DFT results

Formula & Symmetry & Case & Theory & Remark & Result \\
\hline
CaMg6Y2 & P6/mmm & - & DFT (r2SCAN) & - & DOS within ~0.2 eV of E$_{F}$ 0.852 states/eV per atom \\
W3Mo3Pt2 & P4mm & Ga substituting for Pt (next to 4 Mo and 8 W), 1 in 8 & hybrid DFT (HSE06) & - & DOS within ~0.4 eV of E$_{F}$ 0.579 states/eV per atom \\
HgSnS & P21/m & (010) surface, 11.9 Å film & rMS-RPBEl & - & ionisation energy 4.1 eV \\
Sr$_{3}$CaRu$_{2}$O$_{9}$ & P2$_{1}$/c & Zr atom occupying a Sr lattice site (Zr$_\text{Sr}$) (site 3 of 3), 1/12 substitution & DFT (r2SCAN) & not the ground state & net magnetic moment of the simulation cell (spin only) 22 μ_B; maximum spin magnetic moment on a single atom 1.625 μ_B \\
hexagonal InGaO$_{3}$ & P6$_{3}$/mmc & As atom occupying an O lattice site (As$_\text{O}$) (4-fold site), 1/18 substitution & DFT (r2SCAN) & - & unit-cell parameter a 3.349 angstrom; cell parameter along the c axis 12.56 angstrom; mean distance between the dopant and its 4 nearest neighbours 2.471 angstrom; change in average atomic volume 6.076 % \\
AgCd$_{2}$GaS$_{4}$ & Pmn2$_{1}$ & Ti atom occupying a Ga lattice site (Ti$_\text{Ga}$), 1/4 substitution & r²SCAN+rVV10 & doubtful: it includes the strain energy of another functional's geometry & substitution energy E$_{sub}$ -0.9 eV \\
MgSc$_{2}$Hf & R-3m & (10-10) slab, 4.6 Å thick & HSE12 & - & DOS within ~0.2 eV of E$_{F}$ 0.899 states/eV per atom \\
TaV$_{2}$SnS$_{8}$ & P2/m & - & BEEF-vdW & - & E$_{form}$ -0.8 eV/atom \\
Rh$_{5}$Sn$_{3}$ & Cmmm & Pt atom occupying a Rh lattice site (Pt$_\text{Rh}$) (next to 6 Rh and 6 Sn), 1/20 substitution & DFT-PBEsol & - & DOS within ~0.4 eV of E$_{F}$ 0.503 states/eV per atom \\
scandium monochloride & R-3m & - & LDA (VWN) & - & DOS within ~0.2 eV of E$_{F}$ 1.815 states/eV per atom; Fermi velocity averaged over the Fermi surface 0.909 10⁵ m/s \\
HfTa2Ge2 & P4/mbm & (100) surface, 3.5 Å film & hybrid DFT (HSE06) & doubtful: it includes the strain energy of another functional's geometry & surface energy 2.5 J m-2 \\
Y3Au2Al7 & R-3m & - & DFT (LDA) & doubtful: it includes the strain energy of another functional's geometry & E$_{form}$ -0.6 eV/atom \\
PbAt$_{2}$ & C2/m & Te atom occupying an At lattice site (Te$_\text{At}$), 1/24 substitution & r²SCAN+rVV10 & - & substitution energy E$_{sub}$ 1.7 eV \\
InGa$_{7}$Se$_{5}$S$_{3}$ & P3m1 & neutral S vacancy defect (v$_\text{S}$) (site 2 of 3), 48-atom supercell, referenced to the pure elements & SCAN+rVV10 & doubtful: it includes the strain energy of another functional's geometry & E$_{f}$ 2.2 eV \\
BaAu$_{2}$SnSb & I-4m2 & neutral Sb vacancy defect (v$_\text{Sb}$), 25-atom supercell & vdW-DF3-opt1 & - & DOS within ~0.4 eV of E$_{F}$ 0.469 states/eV per atom \\
Ga2TeSe & P3m1 & - & r²SCAN+D3(BJ) & - & unit-cell parameter a 3.921 angstrom; cell parameter along the c axis 24.64 angstrom \\
Y$_{2}$NiZn & Fm-3m & (110) slab, 9.7 Å thick & DFT-PBEsol & - & workfunction 3.3 eV \\
In$_{3}$SeF$_{7}$ & - & two-dimensional structure & HISS & doubtful & CBM depth below vacuum 3.8 eV \\
PtV$_{2}$Se$_{6}$ & C2/m & - & PBEsol+DMFT & - & max. long-lived d moment (PM state) 0.857 μ_B; largest instantaneous d-shell magnetic moment 1.994 μ_B \\
Zr$_{2}$TiO$_{6}$ & P4$_{2}$/mnm & (101) slab, 8.5 Å thick & OFR2 & - & CBM depth below vacuum 3.6 eV \\
V$_{2}$RhC & R3m & (11-20) slab, 5.7 Å thick & BEEF-vdW & doubtful: it includes the strain energy of another functional's geometry & surface energy 2.9 J m-2 \\
Mo$_{2}$WPt$_{12}$ & I4/m & - & DFT (r2SCAN) & - & DOS within ~0.4 eV of E$_{F}$ 0.834 states/eV per atom; energy of mixing ΔE$_{mix}$ (reference states: MoPt$_{4}$ and WPt$_{4}$, both in space group I4/m) -0.245 meV/atom \\
Pt$_{10}$CdSbSi$_{2}$ & I4/mmm & - & DFT (r2SCAN) & - & cell volume per atom 16 Å3/atom \\
InGaAl2BSb5 & Cm & - & PET-MAD-S 1.6 (machine-learned potential) & - & polycrystalline longitudinal sound velocity 4.338 km s⁻¹; v$_{t}$ (polycrystal) 2.475 km s⁻¹; Debye temperature from elastic wave velocities 270.6 K \\
Na$_{2}$BaMgP$_{2}$O$_{8}$ & P-3 & - & DD-RSH-CAM & - & computed widest band gap in the vicinity of the Fermi level 9.580 eV; computed energy separation between the highest filled and lowest empty states 9.580 eV \\
PtTe & R-3m & Cr atom occupying a Pt lattice site (Cr$_\text{Pt}$), 1/14 substitution & optB88-vdW & - & DOS within ~0.4 eV of E$_{F}$ 0.504 states/eV per atom; spin polarization ratio near the Fermi energy 1.99 %; net magnetic moment of the simulation cell (spin only) 2.749 μ_B; maximum spin magnetic moment on a single atom 2.861 μ_B \\
Ni$_{6}$CuIn$_{5}$ & P-6m2 & Cd atom occupying an In lattice site (Cd$_\text{In}$) (site 2 of 4), 1/15 substitution & r²SCAN+rVV10 & - & substitution energy E$_{sub}$ 0.5 eV \\
Mg$_{2}$BeHg$_{9}$S$_{6}$Te$_{6}$ & Cm & - & PET-OMat-S (machine-learned potential) & - & cell volume per atom 30 Å3/atom \\
Ga$_{4}$BAs$_{3}$Sb$_{2}$ & Cm & neutral Sb interstitial (Sb$_\text{i}$), 30-atom supercell & DFT (r2SCAN) & - & computed energy separation between the highest filled and lowest empty states 0.000 eV \\
Ta$_{2}$Nb$_{5}$Pd & I4/mmm & neutral Ta-on-Pd antisite defect (Ta$_\text{Pd}$), 32-atom supercell & DFT (r2SCAN) & - & average displacement of first-nearest-neighbor atoms away from the defect site -0.003 angstrom; maximum atomic displacement in the host lattice 0.016 angstrom \\
VNbO4 & Pmma & Hf substituting for Nb, 1 in 4 & PBE0 & - & computed energy separation between the highest filled and lowest empty states 2.749 eV; net magnetic moment of the simulation cell (spin only) 7 μ_B; maximum spin magnetic moment on a single atom 1.549 μ_B \\
CrRh$_{2}$Co & I4/mmm & - & hybrid DFT (HSE06) & doubtful: it includes the strain energy of another functional's geometry & E$_{form}$ -0.1 eV/atom \\